Computed values

Formula  Space group  Functional  Result
Cu4 Fe1 Ni15  P4/mmm, no. 123  r²SCAN  principal EFG component V_zz at the Fe site -0.51 ×10²¹ V/m²; η_Q(Fe) 0.00
C12H8N2O4Zn  Fdd2  r2SCAN+rVV10  principal EFG component V_zz at the N site -6.77 ×10²¹ V/m²; η_Q(N) 0.20; magnitude of e²qQ/h at the N site 3.35 MHz; N NQR frequency ν_NQR (highest line) 2.68 MHz; principal EFG component V_zz at the Zn site 4.57 ×10²¹ V/m²; η_Q(Zn) 0.81
KCmS2  R-3m, no. 166  r2SCAN+rVV10  principal EFG component V_zz at the K site -1.56 ×10²¹ V/m²; η_Q(K) 0.00; magnitude of e²qQ/h at the K site 2.27 MHz; K NQR frequency ν_NQR (highest line) 1.14 MHz; principal EFG component V_zz at the S site 0.026 ×10²¹ V/m²; η_Q(S) 0.83
La2 Mg2 Ni15  R-3m, no. 166  r²SCAN  principal EFG component V_zz at the La site 11.6 ×10²¹ V/m²; η_Q(La) 0.00; magnitude of e²qQ/h at the La site 57.9 MHz; La NQR frequency ν_NQR (highest line) 12.4 MHz; principal EFG component V_zz at the Mg site 2.21 ×10²¹ V/m²; η_Q(Mg) 0.00
Ba2 Ca1 O6 Te1  Fm-3m, no. 225  r²SCAN  principal EFG component V_zz at the Ba site 0.00 ×10²¹ V/m²; principal EFG component V_zz at the Ca site 0.00 ×10²¹ V/m²; principal EFG component V_zz at the Te site 0.00 ×10²¹ V/m²; principal EFG component V_zz at the O site 9.60 ×10²¹ V/m²; η_Q(O) 0.00; magnitude of e²qQ/h at the O site 5.94 MHz
(NH4)3Zr2(SO4)F9·2H2O  C2/m, no. 12  r2SCAN+rVV10  principal EFG component V_zz at the Zr site -4.77 ×10²¹ V/m²; η_Q(Zr) 0.64; magnitude of e²qQ/h at the Zr site 20.3 MHz; Zr NQR frequency ν_NQR (highest line) 5.70 MHz; principal EFG component V_zz at the S site 0.64 ×10²¹ V/m²; η_Q(S) 0.63
Cu13TiSb3S16  P-43n  r²SCAN  principal EFG component V_zz at the Ti site 0.00 ×10²¹ V/m²; principal EFG component V_zz at the Sb site 0.019 ×10²¹ V/m²; η_Q(Sb) 0.00; magnitude of e²qQ/h at the Sb site 0.248 MHz; Sb NQR frequency ν_NQR (highest line) 0.074 MHz
Na2 Se2 Te1 Zr1  C2/m, no. 12  r2SCAN+rVV10  principal EFG component V_zz at the Zr site -1.33 ×10²¹ V/m²; η_Q(Zr) 0.29; magnitude of e²qQ/h at the Zr site 5.66 MHz; Zr NQR frequency ν_NQR (highest line) 1.67 MHz; principal EFG component V_zz at the Te site -9.63 ×10²¹ V/m²; η_Q(Te) 0.22